Simulation summary

Crystal; Space group; Case; Method; Remark; Conduction-band effective mass [m_e]
pyrochlore LHO; -; -; DFT (PBEsol); doubtful; 0.77
AlBiFe2O6; R3; -; DFT (PBEsol); -; 1.64
Ba2TiSnO6; Amm2; +1.6% uniaxial deformation along [100]; optB88-vdW; -; 0.37
SnSi2O6; C2; -; DFT-LDA; -; 0.54